Simulation summary

## the gas-phase dissociative ionization e⁻ + SnFCl2 → SnFCl⁺ + Cl + 2 e⁻
r²SCAN-D4//ωB97X-D3(BJ) results
remark: not checked against measurements
thermochemical threshold energy at 0 K: 12.19 eV

## AlN (space group P6₃mc, No. 186), recoiling N atom, wurtzite phase, PKA bonded to 4 Al, 192 atoms, T = 0 K, launched ~3° off [0001] and 69° off the vector to a bonded neighbor, aimed to miss the Al atom 3.1 Å ahead by 0.2 Å
r²SCAN molecular dynamics results
remark: not checked against measurements
energy stored in the relaxed damage (after a recoil of 74 eV): 9.61 eV

## GaN in the NaCl (B1) structure containing 16.7% indium on the metal sites, zero stress, one Ga₄₀In₈N₄₈ special quasirandom structure (SQS)
GGA-PBEsol results
remark: not checked against measurements
lattice constant a: 4.328 Å

## amorphous InGaZnO4 of low density (5.53 g/cm³), O atom (bonded to 2 In and 1 Zn; 2.70 Å from the defect) at interstitial H (charge -1; as H on metal; nearest metals In at 2.0 Å, In at 2.0 Å, Zn at 2.4 Å, Zn at 2.9 Å and In at 3.1 Å)
r²SCAN results
remark: such values missed their lab check; a learned potential made the glass; usually not the lowest form at this charge
quadrupole coupling C_Q of ¹⁷O: 4.56 MHz
field-gradient asymmetry η: 0.43

## SiC (space group F4̄3m, No. 216), Sc on Si's site at the intrinsic stacking fault on (111), charge state -1, relative to its bulk site on the lower-energy side of the polar fault
HSE06 on r²SCAN geometries (VASP) results
remark: not checked against measurements; uncertain by about 0.01 eV from the potential step across the fault
site energy (0.3 Å from the fault's middle towards the cation face, in hexagonal stacking): -0.163 eV
site energy (2.2 Å from the fault's middle towards the anion face, in hexagonal stacking): -0.031 eV

## amorphous HfO2 with 6.7 F per nm², ligand transfer F* + SOCl2 → Cl* + SOFCl, which hands Cl to a top Hf atom (originally bonded to 5 F and 1 O), 1.19 nm² cell
transition-state theory on rev-vdW-DF2//r²SCAN+rVV10 results
remark: r2SCAN+rVV10 missed its lab check on barriers; a higher saddle may lie on the way; a lower path may exist; one patch of a glass that a learned potential made; the barrier may be largely the molecule's release from another site; the surface is metastable, as it has a lower form
log10 of the rate of crossing the barrier in s⁻¹ (from the gas at 1 Torr, per free site, 150 °C): -4.6
log10 of the rate of crossing the barrier in s⁻¹ (from the gas at 1 Torr, per free site, 250 °C): -3.5
log10 of the rate of crossing the barrier in s⁻¹ (from the gas at 1 Torr, per free site, 350 °C): -2.8
log10 of the rate constant of crossing the barrier in s⁻¹ (from the adsorbed state, 150 °C): -0.3
log10 of the rate constant of crossing the barrier in s⁻¹ (from the adsorbed state, 250 °C): 2.2
log10 of the rate constant of crossing the barrier in s⁻¹ (from the adsorbed state, 350 °C): 3.9

## the aqueous cleavage of the Si-H bond of SiH(SiH3)2-H (a cluster model of silicon) by water (helped by HF), 3 further explicit waters, etchant at 1 mol/L, associative path
LC-ωPBE-D3(BJ)/SMD//B3LYP-D4 results
remark: this method missed its lab check; the change with temperature is unreliable
log10 of the Eyring rate per bond in s⁻¹ (80 °C, 1 mol/L of etchant): -8.1

## TiN (space group Fm3̄m, No. 225), Si interstitial
r²SCAN results
remark: not checked against measurements
solution energy (against bulk Si): 8.39 eV

## corundum (Al₂O₃), Pb dopant on an Al site, q = +1, defect density 1×10²⁰ cm⁻³, without phonon-carrier scattering, orientational average
r²SCAN + T-matrix and Boltzmann transport results
remark: this method missed its lab check on dopants that give free carriers; may not be converged in the phonon mesh
lattice thermal conductivity at 300 K (with only the defect's mass change): 27.4 W/(m K)

## otherwise clean Ge(001)-2×1, reaction SnCl3* → SnCl2* + Cl* (decomposition of an adsorbed fragment; the group's Cl moves to a surface Ge atom that is bonded to its site, and its Sn atom bonds to a surface Ge atom that is bonded to its site) at neighbouring atoms of two dimers in one row (Ge-SnCl3 and Ge-Cl), 2.56 nm² cell
r²SCAN+rVV10 results
remark: the reference surface relaxed to a lower form; the saddle covers only part of the step; the saddle may be that of another motion; the surface rearranged as it relaxed
Cl-Ge distance at the transition state (a bond that the reaction forms): 5.31 Å
Sn-Ge distance at the transition state (a bond that the reaction forms): 4.99 Å
Sn-Cl distance at the transition state (a bond that the reaction breaks): 2.38 Å
lower bound on the transition state's imaginary frequency: 24 cm-1

## gaseous MgBr(OH)⁺, doublet, cation of: bromo(hydroxo)magnesium
ωB97X-D3(BJ) results
Mg-Br distance: 2.360 Å
Mg-O distance: 1.815 Å
Br-Mg-O angle: 77 degrees

## dimerized Si(100)-(2×1) with each dimer atom's dangling bond saturated by one H, ordered monolayer of the alkene C10H20 (Si-H* + R-CH=CH2 → Si-CH2CH2R*, R = octyl), areal density 3.38 nm⁻², 2-molecule supercell
r²SCAN+rVV10 on rev-vdW-DF2 geometries results
remark: this kind of calculation missed its lab check; such changes were mostly too negative
change in work function on coating (the step in the vacuum level, with no band bending): -0.70 eV

## antipolar orthorhombic Pbca HfO₂ with a cerium cation fraction of 6.25%, polar-phase (111) in-plane lattice, ε∥ = 0%, this phase in its lowest-energy epitaxial orientation, single quasirandom Hf₃₀Ce₂O₆₄ supercell
r²SCAN+rVV10 results
remark: not checked against measurements
shortest edge of the pseudocubic cell: 5.034 Å
middle edge of the pseudocubic cell: 5.072 Å
longest edge of the pseudocubic cell: 5.240 Å

## SiH2F2 adsorbed on Si/Ti-terminated C54-TiSi2(131) (axes a < b < c)
rev-vdW-DF2 results
remark: some starts fell apart, so it may be short-lived
shortest bond from adsorbate Si to surface Ti: 2.60 Å
shortest bond from adsorbate Si to surface Si: 2.92 Å
shortest bond from adsorbate H to surface Ti: 1.84 Å
longest F-Si bond length within the adsorbate: 1.62 Å
longest Si-H bond length within the adsorbate: 1.65 Å

## aqueous conversion of C4H5O6⁻ (singlet, protonated at alcohol O ×2 and carboxyl O) to C4H5O6⁻ (singlet, closed by a hydrogen bond from an acidic OH to another of its oxygens, protonated at alcohol O ×2 and carboxyl O), ligand, in any protonation state: L-tartrate
LC-ωPBE-D3(BJ)/SMD//B3LYP-D4 with no outer waters results
remark: not checked against measurements
standard Gibbs energy change at 25 °C: -13.7 kJ/mol

## wurtzite Al₀.₆₇Sc₀.₃₃N(0001) capacitor with short-circuited Al(111) electrodes, 8 cation planes thick, ordered alloy with zigzag chains of the rarer cation, fcc Al strained to fit the film, abrupt single-domain model, with 1/3 N removed for each outermost cation at its top interface, polarized toward the top interface, planes counted from the interface that the polarization points away from
r²SCAN+rVV10 results
remark: not checked against measurements; an electrode reconstructed
mean cation Bader charge in cation plane 1: 2.22 e
mean cation Bader charge in cation plane 2: 2.23 e
mean cation Bader charge in cation plane 3: 2.22 e
mean cation Bader charge in cation plane 4: 2.23 e
mean cation Bader charge in cation plane 5: 2.23 e
mean cation Bader charge in cation plane 6: 2.22 e